Within DFT-PBE, beta-GaAlO3 is found to have a V/N of 10.4 Å^3/atom.
A 2D form of BiInSb2Te6 (in-plane strain: +2.4%, biaxial) was studied in PBE+D3 (remark: doubtful), where its electron affinity χ equals 4.61 eV.
Within PET-OMat-S (machine-learned potential), the zirconium titanium nitride ZrTi5N6 in C2/m, #12 is found to have a wavenumber of the lowest-lying optical phonon at the Brillouin zone centre (negative if imaginary) of 147.8 cm-1.
the rhenium telluride ReTe2 in Pnma, #62 was studied in r²SCAN+D3(BJ), where its formation energy equals 0.01 eV atom⁻¹.
Hg5Se2Te3 in C2 (+3% biaxial strain in the (001) plane, other dimensions held) was studied in SevenNet-0 (machine-learned potential), where its E_strain equals 13.96 meV per atom and its average in-plane stress (tensile positive) equals 2.034 GPa.
Mo4SSeTe6 in P3m1 (+1.6% biaxial strain in the (0001) plane) was studied in DFT (LDA), where its E_strain equals 5.779 meV per atom and its average in-plane stress (tensile positive) equals 2.757 GPa.
the yttrium scandium nitride YSc2N3 in Cmcm, #63 (-2.25% axial strain in the [010] direction) was studied in PET-OMat-S (machine-learned potential), where its V/N equals 14.8 Å^3/atom.
Within PW91, TiSi in Cmmm (+1.5% biaxial strain in the (001) plane) is found to have a density of states within about 0.2 eV of the Fermi energy of 0.619 states/eV per atom.
1T-CrS2 was studied in DFT-PBE, where its density of states within about 0.2 eV of the Fermi energy equals 0.626 states/eV per atom, its average electron speed at the Fermi level equals 3.054 10⁵ m/s, its degree of spin polarisation around E_F equals 76.08 % and its maximum site-projected spin moment equals 2.772 μ_B.
SnSi2O6 in C222 (+0.8% biaxial strain in the (001) plane) was studied in DFT-PBEsol, where its V/N equals 16.3 Å^3/atom.
the yttrium manganese niobium germanide YMn3Nb3Ge6 in P6mm, #183 ((0001) biaxial strain, ε = +1.6%) was studied in optB86b-vdW, where its net spin moment equals 0.45 μB/atom.
Within DFT-PBE, GeSi14C in P3m1, #156 is found to have a calculated E_g of 0.00 eV.
ordered Cs0.5Rb1.5Se3 in Cm, #8 was studied in DFT-PBEsol, where its calculated lowest direct band-gap energy E_dir equals 0.889 eV.
K3Sb2Cl9 in P321, #150 ((0001) biaxial strain, ε = +1.5%) was studied in HSE06@PBE, where its calculated E_g equals 3.22 eV.
Within DFT-PBE, WVSeTe3 in P3m1 (on the lattice of WMoSeTe3) (remark: doubtful) is found to have a density of states within about 0.2 eV of the Fermi energy of 0.285 states/eV per atom and a degree of spin polarisation around E_F of -39.56 %.
When ZnSnAs2 (I-42d) is measured, the transverse speed of sound is 2.49 km/s and the Debye temperature is 271 K (chalcopyrite, calorimetric, 0 K value, low-temperature specific heat). chalcopyrite ZnSnAs2 in I-42d was studied in WC (remark: doubtful), where its elastic tensor component C44 equals 40.54 GPa, its isotropic Poisson ratio (VRH) equals 0.305, its polycrystalline longitudinal sound velocity equals 4.388 km/s, its transverse elastic wave velocity in the polycrystal equals 2.323 km/s and its Debye temperature (elastic) equals 263.0 K.